compound & symmetry & case & theory & remark & result \\
\hline
cubic Li2Mg2P3O9N & P213 & C incorporated on the O sublattice, site 12b, x/a = -0.01, y/b = 0.63, z/c = 0.1 & HSE06 & - & transition level above valence band (+2/+1) 2.43 eV; transition level below conduction band (+2/+1) 5.03 eV; transition level above valence band (+1/0) 3.16 eV; transition level below conduction band (+1/0) 4.30 eV; transition level above valence band (0/-1) 4.31 eV; transition level below conduction band (0/-1) 3.14 eV \\
monoclinic AgZnInTe3 & Cm & F incorporated on the Te sublattice, 2a (0.49, 0, 0.25), allowed μ_i giving the lowest defect ΔH_f & r2SCAN+rVV10 with HSE06 band edges & - & formation energy with Fermi level at valence band top (charge +1) 1.18 eV; formation energy with Fermi level at valence band top (charge 0) 1.93 eV; formation energy with Fermi level at valence band top (charge -1) 2.22 eV \\
Zr5Pt0.75Ir2.25 & P63/mcm & random alloy & r2SCAN & - & volume 19.5 Å³ per atom \\
orthorhombic LiVO2(TeO3) & P212121 & Si incorporated on the vanadium sublattice & r2SCAN with HSE06 band edges & - & transition level above valence band (0/-1) 1.58 eV; transition level below conduction band (0/-1) 2.43 eV \\
tetragonal Hf2RuPdBi2 & I-42d & C incorporated on the Bi sublattice, in the growth limit that most favours this defect & r2SCAN with HSE06 band edges & further charges may be stable & formation energy with Fermi level at valence band top (charge +3) 6.24 eV; formation energy with Fermi level at valence band top (charge +2) 6.19 eV; formation energy with Fermi level at valence band top (charge +1) 6.36 eV; formation energy with Fermi level at valence band top (charge 0) 6.81 eV \\
triclinic Sb8Se3S9 & P-1 & S-on-Se antisite defect, most favourable growth environment for this defect, position 2i, (x, y, z) = (0.1, 0.87, 0.94) & r2SCAN+rVV10 with HSE06 band edges & further charges may be stable & formation energy with Fermi level in mid gap -0.04 eV \\
BaMo3O10 & P21/c & Ta on Mo's site, site 4e at 0.33 0.65 0.63 & r2SCAN with HSE06 band edges & further charges may be stable & unpaired electrons (charge +2) 1; unpaired electrons (charge +1) 0.00; unpaired electrons (charge -1) 0.00 \\
monoclinic SrFe3O(PO4)3 & P21/m & (001) slab, O termination above O and 2 O, from the bulk band edges & HSE06 & - & electron affinity 6.14 eV \\